{"formula": "tetradymite-type Bi2TeSe2", "case": "(01-111) surface, top layer Se, then Bi and Te, from the bulk band edges", "xc": "r2SCAN+rVV10", "electron affinity (EA) [eV]": 4.32}
{"formula": "Zn2MoO4(TeO3)", "sg": "P21", "case": "(001) surface, ending in Te over O, from the bulk band edges", "xc": "r²SCAN", "electron affinity (EA) [eV]": 3.20}
{"formula": "Ga2SbAs", "sg": "I-42d, #122", "case": "(110) surface, top layer Ga, then SbAs, from the bulk band edges", "xc": "r2SCAN+rVV10", "electron affinity (EA) [eV]": 4.16}
{"formula": "Ca4P2Te", "sg": "I-42d, #122", "case": "(100) surface, top layer a half layer of Te, then 2 Ca, from the bulk band edges", "xc": "r2SCAN+rVV10", "electron affinity (EA) [eV]": 2.27}
{"formula": "Ca2CrNbO6", "sg": "P21/c", "case": "(001) surface, ending in Ca2O2 over 2 O, from the bulk band edges", "xc": "HSE", "electron affinity (EA) [eV]": 0.89}
{"formula": "TiMnIrGe", "sg": "F-43m", "case": "(110) surface, ending in TiMnIrGe over TiMnIrGe, from the bulk band edges", "xc": "HSE", "electron affinity (EA) [eV]": 2.99}
{"formula": "Cs2Mn(SO4)2·6H2O", "sg": "P21/c", "case": "(010) surface, ending in O over OH, from the bulk band edges", "xc": "r2SCAN+U", "electron affinity (EA) [eV]": 1.38}
{"formula": "mullite-type Mn2LaO5", "case": "(010) surface, top layer 2 O, then La, from the bulk band edges", "xc": "HSE", "electron affinity (EA) [eV]": 4.46}